Calculated properties

PBEsol run on rhombohedral NiPtTe₂ (R3m, rhombohedral), v(Pt)× center, 28-atom cell finished: mean density of states in a window of roughly ±0.4 eV centred on EF = 0.505 states/eV per atom
PBE run on γ-titanium aluminide (P4/mmm, tetragonal) finished: mean density of states in a window of roughly ±0.4 eV centred on EF = 0.893 states/eV per atom
rSCAN run on tetragonal Al₅CuMo₂ (P4/mmm, tetragonal), Hg(Al) center (next to 6 Al, 2 Cu and 4 Mo), 20% Hg (remark: doubtful) finished: mean density of states in a window of roughly ±0.4 eV centred on EF = 0.399 states/eV per atom
PBE run on CaMnSi (P4/nmm), Fe substituting for Mn, 12.5% Fe finished: mean density of states in a window of roughly ±0.4 eV centred on EF = 0.697 states/eV per atom, spin polarization ratio near the Fermi energy = -18.31 %, net spin magnetization integrated over the cell = 14.98 μB, largest single-site spin moment (m_max) = 2.160 μB
LDA run on trigonal Ti₃LiS₆ (P3̄m1, trigonal) finished: mean density of states in a window of roughly ±0.4 eV centred on EF = 0.361 states/eV per atom
rev-vdW-DF2 run on hexagonal PtRu₅ (P6̄m2, hexagonal), v(Ru)× center (site 3 of 3), under +1.5% of biaxial strain in the (0001) plane, 24-atom cell finished: mean density of states in a window of roughly ±0.4 eV centred on EF = 1.168 states/eV per atom
PBEsol run on hexagonal Mo₅W₃N₈ (P6̄m2, hexagonal), P(N) center (site 4 of 4), 12.5% P finished: mean density of states in a window of roughly ±0.4 eV centred on EF = 0.423 states/eV per atom
SCAN run on monoclinic Mo₂W₃Si₁₀ (C2/m, monoclinic), v(Mo)× center, 30-atom cell (remark: doubtful: the average over energy may be far from the value at the Fermi level itself, and can even change the other way) finished: mean density of states in a window of roughly ±0.4 eV centred on EF = 0.135 states/eV per atom
LDA run on hexagonal TiWTe₄ (P6̄m2, hexagonal), As(Te) center (next to 3 W), 1 in 16 finished: mean density of states in a window of roughly ±0.4 eV centred on EF = 0.571 states/eV per atom
PBE run on cubic ZnLi₂Ge (F4̄3m, cubic) finished: mean density of states in a window of roughly ±0.4 eV centred on EF = 0.064 states/eV per atom
PBE run on tetragonal IrCo (P4/nmm, tetragonal), Mn(Ir) center (next to 4 Co and 8 Ir), 12.5% Mn finished: mean density of states in a window of roughly ±0.4 eV centred on EF = 1.197 states/eV per atom, spin polarization ratio near the Fermi energy = -31.59 %, net spin magnetization integrated over the cell = 16.2 μB, largest single-site spin moment (m_max) = 2.806 μB
LDA run on hcp Co (P63/mmc), Zn substituting for Co, 6.25% Zn finished: mean density of states in a window of roughly ±0.4 eV centred on EF = 0.936 states/eV per atom, spin polarization ratio near the Fermi energy = -59.88 %, net spin magnetization integrated over the cell = 23.64 μB, largest single-site spin moment (m_max) = 1.600 μB
r2SCAN+rVV10 run on rhombohedral CoIrSi₄ (R3̄m, rhombohedral), Au(Ir) center, 1 in 4 finished: mean density of states in a window of roughly ±0.4 eV centred on EF = 0.257 states/eV per atom
WC run on cubic NiCu₃ (Pm3̄m, cubic), Mn(Cu) center, 16.7% Mn finished: mean density of states in a window of roughly ±0.4 eV centred on EF = 0.384 states/eV per atom, spin polarization ratio near the Fermi energy = -4.40 %, net spin magnetization integrated over the cell = 4.517 μB, largest single-site spin moment (m_max) = 3.482 μB
PBE run on Si2CGe (R3m) finished: mean density of states in a window of roughly ±0.4 eV centred on EF = 0.186 states/eV per atom
PBE run on tetragonal tantalum carbide (TaC) (I4/mmm, tetragonal), N(C) center, under -1.6% of biaxial strain in the (001) plane, 1 in 16 finished: mean density of states in a window of roughly ±0.4 eV centred on EF = 0.294 states/eV per atom
r2SCAN run on cubic cobalt ferrite (CoFe₂O₄) (Fd3̄m, cubic) finished: mean density of states in a window of roughly ±0.4 eV centred on EF = 0.954 states/eV per atom, spin polarization ratio near the Fermi energy = 11.15 %, largest single-site spin moment (m_max) = 3.135 μB
PBEsol run on tetragonal ZrHfN₂ (P4/mmm, tetragonal), Pb(Zr) center, under +1% of biaxial strain in the (001) plane, 25% Pb finished: mean density of states in a window of roughly ±0.4 eV centred on EF = 0.294 states/eV per atom
PBEsol run on MoGeSi (I4mm), Nb substituting for Mo, 1 in 9 finished: mean density of states in a window of roughly ±0.4 eV centred on EF = 0.220 states/eV per atom
revPBE run on IrPt3Ge2Si2 (Pm), As substituting for Ge (next to 2 Ge, 1 Ir and 5 Pt), 12.5% As finished: mean density of states in a window of roughly ±0.4 eV centred on EF = 0.284 states/eV per atom
PBEsol run on fluorite-type Ga₂Au (remark: doubtful) finished: mean density of states in a window of roughly ±0.4 eV centred on EF = 0.285 states/eV per atom
PBEsol run on hexagonal NbMoN₂ (P6̄m2, hexagonal), Nb(Mo)× center, 36-atom cell finished: mean density of states in a window of roughly ±0.4 eV centred on EF = 0.407 states/eV per atom
PBEsol run on cubic Cu₃Pt (Pm3̄m, cubic), v(Pt)× center, 32-atom cell finished: mean density of states in a window of roughly ±0.4 eV centred on EF = 0.405 states/eV per atom
PBE run on orthorhombic Ni₂CoSi₆ (Immm, orthorhombic) finished: mean density of states in a window of roughly ±0.4 eV centred on EF = 0.169 states/eV per atom